We ran r2SCAN+rVV10 on RbKMgCl4 (space group I4mm) and found that its heat of formation is -2.29 eV atom⁻¹. We ran DFT (r2SCAN) on Mg8In5Sn (space group I-4) and found that its electronic DOS at the Fermi energy is 0.38 per eV per atom. When Cs2PtPa3O12 (space group R-3m) is calculated with DFT (r2SCAN), the electron band mass is 4.00 m_0. We ran DFT (r2SCAN) on Ti5FeIr4 (space group P4/mmm) and found that its average Bader charge of Ti is 1.48 e, its average Bader charge of Fe is -1.15 e and its average Bader charge of Ir is -1.57 e. We ran DFT (r2SCAN) on La3In3Al2 (space group Cmcm) and found that its bulk modulus B is 59 GPa. When GaPaI6 (space group C2/m) is calculated with r2SCAN+rVV10, the gallium 4s occupation number per atom is 1.9, the mean energy of the filled gallium 4s states measured from the valence band edge is -3.50 eV, the gallium 4p occupation number per atom is 1.2, the protactinium 6d occupation number per atom is 2.8, the protactinium 5f occupation number per atom is 1.7 and the mean energy of the filled protactinium 5f states measured from the valence band edge is -1.49 eV. We ran r2SCAN+U on CuSn(PO4)2 (space group P21/m) and found that its heat of formation is -2.08 eV atom⁻¹. We ran DFT (r2SCAN) on La2Au4ZnSn (space group P-3m1) and found that its ε2^inter(0.5 eV) is 63, its ε2^inter(0.75 eV) is 46, its ε2^inter(1 eV) is 33, its ε2^inter(1.25 eV) is 18, its ε2^inter(1.5 eV) is 14 and its ε2^inter(2 eV) is 14. We ran r2SCAN+rVV10 on C9H6OS (space group Pc) and found that its average Bader charge of C is 0.06 e, its average Bader charge of H is 0.08 e, its average Bader charge of O is -1.20 e and its average Bader charge of S is 0.14 e. When Na3MnGa3O8 (space group R-3m) is calculated with r2SCAN+U, the DOS effective mass md* of the conduction band is 1.9 m_0, the NC (300 K) is 6.7e+19 cm⁻³, the energy distance to the next-lowest conduction band with the same spin orientation is 0.29 eV, the effective mass of holes is 2.7 m_0, the effective hole mass for density of states calculations is 6.5 m_0 and the effective density of states for holes at room temperature is 4.1e+20 cm⁻³. We ran DFT (r2SCAN) on Ba2Ag3AlGe4 (space group P-4m2) and found that its ε2^inter(0.5 eV) is 55, its ε2^inter(0.75 eV) is 26, its ε2^inter(1 eV) is 16, its ε2^inter(1.25 eV) is 10, its ε2^inter(1.5 eV) is 10 and its ε2^inter(2 eV) is 12. When SrPd6Si4 (space group P-6m2) is calculated with DFT (r2SCAN), the Drude plasma frequency is 3.63 eV, the root-mean-square Fermi velocity is 4.86 ×10⁵ m/s, the resistivity–mean free path product (ρλ) is 19.5 ×10⁻¹⁶ Ω m², the lowest plasma frequency ωp is 2.97 eV, the ωp,max is 4.67 eV and the ρλ along the most favorable axis is 12.3 ×10⁻¹⁶ Ω m².